First-principles data

## Ti₂NbVN₄ (space group R3m, #160)
MACE-MPA-0 (machine-learned potential) results
shear modulus (VRH average): 124.0 GPa
Hill Young's modulus E_H: 320.0 GPa
elastic stiffness coefficient c11: 411.7 GPa
elastic stiffness coefficient c12: 153.5 GPa
elastic stiffness coefficient c13: 199.6 GPa
elastic stiffness coefficient c33: 355.0 GPa

## GaAl₂N₃ (space group C222, #21), at 2.5 GPa
GGA-PBEsol results
volume per atom: 10.6 A^3/atom